| compound | case | method | remark | result |
|---|---|---|---|---|
| model native oxide of Cu: Cu2O(100), bridging OH coverage 5.6 per nm² | reaction [C6H6N]* + Hf(NMe2)4 → NMe2* + [C6H6N]Hf(NMe2)3 (Hf(NMe2)4 = tetrakis(dimethylamido)hafnium) at a full inhibitor layer of aniline (bound by aniline + OH* → C6H6N* + H2O; 4.2 per nm²), less one molecule per cell,, 1.43 nm² cell | rev-vdW-DF2//r²SCAN+rVV10 | not checked against measurements; in the adsorbed product the ligand only bridges to the surface | reaction energy from the separated reactants to the adsorbed products 1.64 eV |
| hydroxylated m-HfO2(-111), OH_t = 2.3 nm⁻² and OH_br = 2.3 nm⁻² (t = terminal, br = bridging) | reaction O-H* + HfCp2Cl2 → O-Hf(C5H5)2Cl* + HCl (first ligand exchange), 1.31 nm² cell | RPBE//r²SCAN+rVV10 | not checked against measurements; the reference surface relaxed to a lower form; the surface rearranged as it relaxed | E(separated products) − E(separated reactants) 0.56 eV; energy of reaction from isolated reactants to isolated products, at the best site identified 0.55 eV |
| reaction B2* → 2 B* on Ni-terminated δ-Ni2Si(100) (axes b < a < c) | - | optB88-vdW//rev-vdW-DF2 | not checked against measurements | reaction energy at infinite separation of the adsorbed species 0.15 eV |
| surface step CH3CH(CH3)CH3(ads) → CH3C(CH3)CH3(ads) + H(ads) on CsCl-structured RuSi(110) with mixed Ru/Si termination | - | RPBE//rev-vdW-DF2 | not checked against measurements | reaction energy at infinite separation of the adsorbed species 0.93 eV |
| CH2CHCHC(ads) → CHCHCHC(ads) + H(ads) on hexagonal MoSi2(10-11) (Si termination) | - | rev-vdW-DF2 | not checked against measurements | reaction energy at infinite separation of the adsorbed species -0.25 eV |
| silicon (100) surface, 2×1 dimer reconstruction, with one hydrogen atom on each dimer atom | reaction Si-H* + MoO2Cl2 → Si-Cl* + MoHO2Cl at a full inhibitor layer of butylphosphonic acid (bound by BuPO3H2 + H* → PC4H10O3* + H2; 5.1 per nm²), less one molecule per cell,, 1.18 nm² cell | HSE06-D3(BJ)//r²SCAN+rVV10 | not checked against measurements | reaction energy from the separated reactants to the adsorbed products -0.47 eV; E(separated products) − E(separated reactants) 0.92 eV |
| conversion of cyclo[CH2CH2CH2CHCH]* to cyclo[CH2CH2CHCHCH]* + H* over RhSi(011) (MnP prototype, Si-terminated, axes b < a < c) | - | r²SCAN+rVV10//rev-vdW-DF2 | not checked against measurements | reaction energy at infinite separation of the adsorbed species -0.13 eV |
| hydroxylated MgO(111) (bridging OH coverage 13.1 nm⁻²) | reaction OH* + aniline → NHPh* + H2O (surface group's replacement), 0.91 nm² cell | HSE06-D3(BJ)//r²SCAN+rVV10 | not checked against measurements; the product isn't quite the equation's | E(separated products) − E(separated reactants) 0.77 eV; reaction energy from separated reactants to adsorbed products, before desorption 1.90 eV |
| SiF3CH3* → CH3* + SiF3* on Ni/Si-terminated NiSi(111) | - | RPBE//rev-vdW-DF2 | not checked against measurements | reaction energy at infinite separation of the adsorbed species -0.78 eV |
| reaction CH2CC* + O* → CHCC* + OH* on the W(110) surface | - | RPBE//rev-vdW-DF2 | not checked against measurements | reaction energy at infinite separation of the adsorbed species 1.14 eV |
| hydroxylated (101) face of α-cristobalite (SiO2) bearing 4.9 Q³ silanols per nm² | etch step (*NH)(*O)2SiF + HF(g) + NH3(g) → (*NH)(*O)SiF2 + *OH + NH3(g) (HF breaking the Si-O back bond, with NH3 as the proton's relay; NH in place of one of the site's O neighbours), 1.63 nm² cell | RPBE//r²SCAN+rVV10 | not checked against measurements | net energy change from isolated reactants to isolated products 0.61 eV; energy of reaction for the most favourable site examined, with reactants and products at infinite separation -0.05 eV; reaction energy from separated reactants to adsorbed products 0.43 eV |
| loss of one H atom from adsorbed NHN to the Ru(0001) surface, leaving N2* and H* | - | RPBE//rev-vdW-DF2 | not checked against measurements | reaction energy at infinite separation of the adsorbed species -1.08 eV |
| amorphous Al2O3 film surface with an areal OH density of 7.2/nm² | reaction O-H* + WF6 → O-WF5* + HF at a full inhibitor layer of aniline (bound by aniline + OH* → C6H6N* + H2O; 4.5 per nm²), 1.11 nm² cell | r²SCAN+rVV10 | not checked against measurements; one patch of a glass that a learned potential made; the slab has a lower form | E(separated products) − E(separated reactants) 0.71 eV |
| decomposition of adsorbed cyclo[CCH2CCHCHCHCHCH] to adsorbed cyclo[CCCH2CCHCHCHCH] and adsorbed H on Si-terminated PtSi(011) (cell axes b < a < c) | - | rev-vdW-DF2 | not checked against measurements | reaction energy at infinite separation of the adsorbed species 0.42 eV |
| the reaction SiH2OCH(CH2N(CH3)2)(CH3)* → SiHOCH(CH2N(CH3)2)(CH3)* + H* on Cu(111) | - | rev-vdW-DF2 | not checked against measurements | reaction energy at infinite separation of the adsorbed species -0.06 eV |
| bare TiSi2(001) in the C54 phase | reaction RuCpEt(CO)2 → C9H9O2Ru* + H* (by C-H scission; RuCpEt(CO)2 = dicarbonyl(cyclopentadienyl)(ethyl)ruthenium), 1.57 nm² cell | RPBE//r²SCAN+rVV10 | not checked against measurements; the product is barely a minimum; the slab has a lower form | reaction energy from the separated reactants to the adsorbed products 0.60 eV |